We ran PET-OMAD-S (machine-learned potential) on trigonal Te (P3121) (+2.25% uniaxial strain along [1-100], other dimensions held) and found that its wavenumber of the lowest-lying optical phonon at the Brillouin zone centre (negative if imaginary) is 70.93 cm^-1.